Simulation summary

* RhCl(CO)2(a) → Rh(CO)2(a) + Cl(a) on the Rh(111) surface with a preadsorbed hydrogen density of 11.9 atoms/nm², periodic surface cell of 1.01 square nanometres: rev-vdW-DF2 Rh-Cl separation at the saddle point for the dissociating bond 3.33 Å, magnitude of the TS imaginary frequency with the slab atoms held fixed 5 cm^-1, net adsorbate charge at the transition state from Bader analysis -0.21 e, zero-point energy correction to the forward activation energy -0.01 eV